First-principles data

1. bare W(110), bis(ethylcyclopentadienyl)ruthenium adsorbed on a full inhibitor layer of acetylacetone (enol) (bound by Hacac → C5H7O2* + ½ H2; 2.7 per nm²), less one molecule per cell,, 1.48 nm² cell: r2SCAN+rVV10 minimum C(molecule)–W(surface) distance 2.27 angstrom, minimum Ru(molecule)–W(surface) distance 2.39 angstrom, precursor Ru height relative to the top of the undisturbed layer (highest heavy atom) -1.3 angstrom, net Bader charge of the adsorbed molecule -1.42 e